DFT results

## Nd2Ti3O8Cl2 (space group Pbcn)
r²SCAN results
nearest neighbours (Ti–O): 1.78 Å
nearest neighbours (Nd–O): 2.33 Å
nearest neighbours (Nd–Cl): 2.83 Å

## As2 Ni9 Zn1 (space group I4/mmm)
r²SCAN results
electrons per atom (filled shells, As 4p): 3.8
band centre from the Fermi level (filled shells, As 4p): -5.71 eV